Computed values

- amorphous oxide with a metal composition of In:Ga:Zn = 4:1:1, In atom (with a share of the trapped electrons; neighbours O at 2.09, 2.14, 2.15 and 2.20 Å; nearest metal In at 2.77 Å; 5.42 Å from the defect) at interstitial H (charge -1; as a hydroxyl; nearest metals Ga at 2.5 Å, Ga at 2.5 Å, In at 2.6 Å, In at 2.7 Å and In at 2.8 Å): r²SCAN ΔSCF (remark: not checked against measurements; a learned potential made the glass; the structure isn't a minimum in HSE06; metals trap two of the electrons, and in HSE06 such forms are almost never as stable as charge +1; without the cell's charged background, about 0.2 eV higher per unit of positive charge) In 3d XPS binding energy shift vs. the mean over In atoms in the defect-free film -0.24 eV
- bilayer of a-Al₂O₃ on top of a-In₃GaZn₂O₈, In atom (bonded to 5 O at 2.00 to 2.36 Å; 2.2 Å from the defect's centre; 0.2 Å into the amorphous Al2O3 from the interface) at an O vacancy (charge +2; 1.1 Å into the amorphous In3GaZn2O8 from the interface) in a stack: r²SCAN ΔSCF on HSE06 geometries (remark: atoms' shifts narrowly missed their lab check; one small model of the interface; includes a wider rearrangement of the stack; includes this model's interface dipole) In 3d CLS vs. mean BE inside defect-free a-In₃GaZn₂O₈ 1.00 eV
- amorphous ternary oxide containing indium and gallium in a mole ratio of 2 to 1, In atom (with a share of the trapped electrons; neighbours O at 2.05, 2.09, 2.15 and 2.23 Å; nearest metal In at 2.91 Å; 2.16 Å from the defect) at an O vacancy with one H 2.6 Å away (charge -1; as H on metal; the missing O was bonded to 3 In and 1 Ga; the metals nearest to the vacant site are In at 1.7 Å, Ga at 2.2 Å, In at 2.2 Å, Ga at 2.5 Å and Ga at 3.5 Å): r²SCAN ΔSCF (remark: not checked against measurements; a learned potential made the glass; metals trap two of the electrons, and in HSE06 such forms are almost never as stable as charge +1; without the cell's charged background, about 0.2 eV higher per unit of positive charge) In 3d XPS binding energy shift vs. the mean over In atoms in the defect-free film -0.42 eV
- amorphous oxide with a metal composition of In:Ga:Zn = 2:1:3, In atom (with a share of the trapped electrons; neighbours O at 2.06, 2.19, 2.30 and 2.64 Å; nearest metal In at 2.73 Å; 1.56 Å from the defect) at an O vacancy with one H 2.2 Å away (charge -1; as H on metal; the missing O was bonded to 1 Ga and 2 Zn; the metals nearest to the vacant site are In at 1.6 Å, In at 1.8 Å, Ga at 2.5 Å, Zn at 2.6 Å and Zn at 3.2 Å): LAK ΔSCF on r²SCAN geometries (remark: not checked against measurements; a learned potential made the glass; the structure isn't a minimum in HSE06; metals trap two of the electrons, and in HSE06 such forms are almost never as stable as charge +1; includes a lasting rearrangement of the glass; without the cell's charged background, about 0.2 eV higher per unit of positive charge) In 3d XPS binding energy shift vs. the mean over In atoms in the defect-free film -0.11 eV
- amorphous oxide with a metal composition of In:Ga:Zn = 4:2:3, metal atom (of those within 4 Å) whose 1s level changes most at an O vacancy (charge +2): HSE06 ΔSCF on r²SCAN geometries (remark: not checked against measurements; a learned potential made the glass; without the cell's charged background, about 0.2 eV higher per unit of positive charge; some sites include a lasting rearrangement of the glass) mean In 3d core-level binding-energy shift over 11 In sites (relative to the In mean in the defect-free film) 0.55 eV, In 3d CLS (min. of 11 In sites, site BE minus average In BE in the defect-free film) -0.07 eV, In 3d core-level binding energy shift relative to the In average in the defect-free film (maximum over 11 sites where the atom is In) 0.78 eV, site-averaged In 3d CLS in 4-fold oxygen coordination (4 sites, site BE minus mean In BE in the defect-free film) 0.72 eV, site-averaged In 3d CLS in 5-fold oxygen coordination (7 sites, site BE minus mean In BE in the defect-free film) 0.45 eV
- amorphous oxide with a metal composition of In:Ga:Zn = 1:3:6, In atom (neighbours O at 2.10, 2.11, 2.15 and 2.19 Å; H at 1.90 Å; nearest metal Zn at 3.22 Å; 1.9 Å from the defect) at an O vacancy holding two H (charge +2; as one H on metal and a hydroxyl; the missing O was bonded to 3 In and 1 Zn; nearest metals In at 2.2 Å, In at 2.4 Å, Zn at 2.5 Å, In at 3.1 Å and In at 3.2 Å): HSE06 ΔSCF on r²SCAN geometries (remark: not checked against measurements; a learned potential made the glass; without the cell's charged background, about 0.2 eV higher per unit of positive charge) In 3d XPS binding energy shift vs. the mean over In atoms in the defect-free film 0.40 eV
- amorphous In-Zn oxide (In:Zn = 1:2), In atom (with a share of the trapped electrons; neighbours O at 2.10, 2.14 and 2.15 Å; nearest metal Zn at 2.64 Å; 2.72 Å from the defect) at interstitial H (charge -1; as a hydroxyl; nearest metals Zn at 2.2 Å, Zn at 2.4 Å, Zn at 2.5 Å, In at 2.7 Å and In at 2.7 Å): LAK ΔSCF on r²SCAN geometries (remark: not checked against measurements; a learned potential made the glass; metals trap two of the electrons, and in HSE06 such forms are almost never as stable as charge +1; includes a lasting rearrangement of the glass; without the cell's charged background, about 0.2 eV higher per unit of positive charge) In 3d XPS binding energy shift vs. the mean over In atoms in the defect-free film -0.02 eV
- amorphous In-Ga oxide (In:Ga = 1:1), In atom (with a share of the trapped electrons; neighbours O at 2.15, 2.18, 2.20 and 2.47 Å; nearest metal Ga at 2.70 Å; 2.86 Å from the defect) at interstitial H (charge -1; as a hydroxyl; nearest metals Ga at 2.3 Å, Ga at 2.5 Å, In at 2.6 Å, Ga at 2.6 Å and In at 2.9 Å): r²SCAN ΔSCF (remark: not checked against measurements; a learned potential made the glass; metals trap two of the electrons, and in HSE06 such forms are almost never as stable as charge +1; includes a lasting rearrangement of the glass; without the cell's charged background, about 0.2 eV higher per unit of positive charge) In 3d XPS binding energy shift vs. the mean over In atoms in the defect-free film -0.07 eV